Compound, Space group, Theory, Bulk modulus [GPa]
Rb2GeF6, P4/mmm, r²SCAN, 28
YCoGe, P4/nmm, r²SCAN, 89
rock-salt SnSb, -, r²SCAN+rVV10, 61
Mn4Ni4SbAs3, P-43m, r²SCAN, 124
Ba2BeP2, Ibam, r²SCAN, 42
Fe2P3O10Cl, Pc, r²SCAN, 39
CuMn3F8, P1, r²SCAN+U, 95
YSc(BO3)2, C2, r²SCAN, 136
MnGa, I41/amd, r²SCAN, 110
ordered Hf0.2Ti0.8Se2, P-3m1, r²SCAN+rVV10, 36
anti-bixbyite Be3P2, -, r²SCAN, 96
SrGa2Ge2O8, P21/c, r²SCAN, 71
Mg2BeSiBPN6, P1, r²SCAN, 221
KVO(PO4), P4/n, r²SCAN+U, 35
V11Mn8Al5, Cmmm, r²SCAN, 105
SrFe2O4, P2_1, r²SCAN+U, 62
Y2PtGeRu2O12, P312, r²SCAN+rVV10, 174
Ba4HfIr2O12, R-3m, r²SCAN, 117
Ba2Mn2Fe7GaO16, P2, r²SCAN+U, 116
FeAlSi2, Cmcm, r²SCAN, 164
BaFeZnAs2, P4/nmm, r²SCAN, 58
Fr6Te2S, I4/mmm, r²SCAN+rVV10, 13
ZrTiMnFe3, R3m, r²SCAN, 136
TiMnRuGe, I-4m2, r²SCAN, 169